First-principles data

Compound  Space group  Case  Functional  Remark  Result  experiment
Ba2Au6AlTl5  Pm  -  r²SCAN  -  calculated density 11.66 g/cc; average nearest-neighbor distance ⟨dNN⟩ 2.877 Å; unit-cell parameter a 8.083 Å; lattice parameter b 4.693 Å; lattice parameter c 9.409 Å; conventional unit cell angle β 91.67 °  -
rhombohedral AlB3As4  R3m, rhombohedral  uniaxial [1-100] strain of +3%  GFN1-xTB (tight binding)  -  volume per atom 15.3 Å3/atom  -
rhombohedral ordered Na0.8Li0.2I  R-3m, rhombohedral  -  r²SCAN  -  volume per atom 32.2 Å3/atom  -
LiLa2NbO6  P21/c  +1% uniaxial strain along [001]  PET-MAD-S 1.6+D3(BJ) (machine-learned potential)  -  volume per atom 12.6 Å3/atom  -
rhombohedral yttrium scandium oxide (Y3ScO6)  R3, rhombohedral  uniaxial ε_[0001] = +1.6%, ε⊥ = 0  PET-OMAD-S (machine-learned potential)  -  strain-induced change in total energy 2.006 meV/atom; applied uniaxial stress (σ > 0 for tension) 3.045 GPa  -
orthorhombic iron nickel boride (FeNi2B)  Pnma, orthorhombic  +1.5% isotropic strain within the (001) plane  PBEsol  -  volume per atom 9.4 Å3/atom  -
monoclinic HfSi2O6  C2, monoclinic  constrained to the TiSi2O6 lattice  r²SCAN  -  average nearest-neighbor distance ⟨dNN⟩ 1.650 Å; mean Hf-site bond distance (CN = 4) 1.930 Å  -
IrSn4  Ccce  -3.6% biaxial strain in the (010) plane  TM  doubtful  mean density of states in a window of roughly ±0.2 eV centred on EF 0.280 states/eV per atom  -
orthorhombic hafnium palladium silicide (HfPd3Si5)  Imm2, orthorhombic  -  AM05  -  theoretical band gap 0.00 eV  -
orthorhombic Cu2MnSbS4  Fmm2, orthorhombic  120° spiral magnetic order  WC  -  total magnetic moment per atom 0.00 μB per atom  -
tetragonal Hf-Ti-Rh-Ag compound HfTiRhAg3  P4mm, tetragonal  -  r²SCAN  -  mean density of states in a window of roughly ±0.2 eV centred on EF 0.448 states/eV per atom; spin polarization near EF 12.68 %; largest local spin magnetic moment μ_spin 0.572 μB  -
rhombohedral barium titanium phosphide (BaTiP2)  R-3m, rhombohedral  -  PBEsol  without LO-TO splitting  top zone-centre optical mode 305 1/cm  -
α-N  Pa-3, cubic  uniaxial [110] strain of -1.2%  rev-vdW-DF2  -  calculated density 1.118 g/cc; average nearest-neighbor distance ⟨dNN⟩ 1.111 Å; shortest N–neighbor distance in the first coordination shell 1.111 Å; maximum distance from N to its first-shell neighbors 1.111 Å; strain averaged over the two transverse directions 0.557 %  unstrained N2 (face-centred cubic, Pa-3): density = 1.026 g/cm³ (single crystal)
tetragonal Pd-Ni-In-Bi compound PdNiInBi  P4mm, tetragonal  -  PBEsol  -  theoretical band gap 0.00 eV  -
C16H24Cl2N2O4  P-1  -2% biaxial strain in the (001) plane  HSE06+D3  -  maximum distance from O to its first-shell neighbors 1.259 Å; out-of-plane strain ε⊥ for the (001) orientation 2.243 %  -
cubic Rh-Fe compound RhFe7  Fm-3m, cubic  -  r²SCAN-L  -  mean density of states in a window of roughly ±0.2 eV centred on EF 1.040 states/eV per atom; spin polarization near EF -69.92 %; largest local spin magnetic moment μ_spin 2.807 μB  -